Task: estimate the PBEsol result for rhombohedral MoCo3Ge4 (space group R3).
Answer: atomic volume 13.0 Å³ per atom

Task: estimate the PBEsol result for monoclinic BaHg2Si2Se7 (space group Pc) ((001) biaxial strain, ε = +3%).
Answer: atomic volume 29.8 Å³ per atom